First-principles data

interstitial C near the interface of SiO2 on the polar faces of 4H-SiC, 3.3 Å into the amorphous SiO2 from interface 1, the Si face, (0001), of 4H-SiC against SiO2, bonded to 1 O + 1 Si at charge +2, bonded to 1 O + 2 Si at charge -2 by DFT (r2SCAN) (remark: one site in one model; shallow levels aren't counted; includes a wider rearrangement of the stack) -> favored charge state with the Fermi energy at the 4H-SiC VBM 1 e, stable charge state at the CBM of 4H-SiC -1 e